* monoclinic Al$_4$ScYN$_6$ (Cm, monoclinic), +1.5% equibiaxial strain in (001), other strain components zero: r²SCAN m$_h$* (harmonic average over directions) 0.497 m0, E$_{strain}$ 6.809 meV/atom, average in-plane stress (tensile positive) 7.264 GPa
* tetragonal ordered InP$_{0.8}$As$_{0.2}$ (I$\bar{4}$, tetragonal): PBE+D3 m$_h$* (harmonic average over directions) 0.078 m0, Hill shear modulus 29.56 GPa, Hill-averaged Young's modulus 76.30 GPa, elastic stiffness constant C$_{11}$ 93.52 GPa, elastic stiffness constant C$_{12}$ 40.51 GPa
* BaAl2SnO6 (Imm2): PBE m$_h$* (harmonic average over directions) 0.934 m0
* K2TaSbO6 (P4/mmm): PBEsol (remark: doubtful) m$_h$* (harmonic average over directions) 1.198 m0
* calcite-type ScBO$_3$: vdW-DF-cx (remark: doubtful) m$_h$* (harmonic average over directions) 1.696 m0
* hexagonal La$_2$O$_3$, biaxially strained by +1.5% in the (0001) plane: PBEsol m$_h$* (harmonic average over directions) 1.706 m0, E$_{strain}$ 4.866 meV/atom, average in-plane stress (tensile positive) 3.303 GPa
* SrCeO3 (P3m1), -2% biaxial strain in the (0001) plane: PBE (remark: doubtful) m$_h$* (harmonic average over directions) 4.445 m0
* orthorhombic NbAlO$_4$ (Cmmm, orthorhombic): LDA (VWN) m$_h$* (harmonic average over directions) 1.572 m0
* trigonal ordered Sc$_{0.5}$Ga$_{0.5}$N (P3m1, trigonal): PBE m$_h$* (harmonic average over directions) 2.371 m0
* W$_3$S$_4$Se$_2$, 2D form: PBEsol m$_h$* (harmonic average over directions) 0.440 m0
* 8H-ZnS (P6$_3$mc, hexagonal): PBE m$_h$* (harmonic average over directions) 0.403 m0; vs experimental value: ZnS (phase not stated): hole mass 0.59 m_e
* monoclinic Sn$_4$S$_2$SeTe (Pm, monoclinic): r2SCAN+rVV10 m$_h$* (harmonic average over directions) 0.388 m0
* AlB3N2P2 (R3m): LAK m$_h$* (harmonic average over directions) 0.384 m0
* anatase-type SnO$_2$ (I4$_1$/amd, tetragonal): GLLB-SC m$_h$* (harmonic average over directions) 4.187 m0
* trigonal Zn$_2$CdS$_3$ (P3m1, trigonal), -3.6% [1$\bar{1}$00] uniaxial strain: RPBE m$_h$* (harmonic average over directions) 0.551 m0
* trigonal GaScSb$_2$ (P3m1, trigonal): rSCAN m$_h$* (harmonic average over directions) 0.185 m0
* GaInBN3 (P3m1): LDA m$_h$* (harmonic average over directions) 0.451 m0
* NaBaTiBiO6 (F-43m): r²SCAN (remark: doubtful) m$_h$* (harmonic average over directions) 1.333 m0
* rhombohedral Ta$_2$LiKO$_6$ (R3, rhombohedral): PBE (remark: doubtful) m$_h$* (harmonic average over directions) 2.464 m0
* ordered AlSe$_{0.75}$S$_{0.25}$, 2D form: PBEsol (remark: doubtful) m$_h$* (harmonic average over directions) 2.597 m0
* monoclinic Mo$_3$WS$_3$Te$_5$ (Cm, monoclinic), +3.6% shear deformation between [010] and [001]: optB88-vdW m$_h$* (harmonic average over directions) 1.951 m0
* tetragonal SnSrLi$_2$S$_4$ (I$\bar{4}$2m, tetragonal): r²SCAN m$_h$* (harmonic average over directions) 0.875 m0
* rhombohedral ordered Sc$_{0.5}$In$_{0.5}$N (R$\bar{3}$m, rhombohedral): AM05 m$_h$* (harmonic average over directions) 0.410 m0
* tetragonal ZnSnO$_2$ (P4mm, tetragonal): r2SCAN+rVV10 (remark: doubtful) m$_h$* (harmonic average over directions) 1.084 m0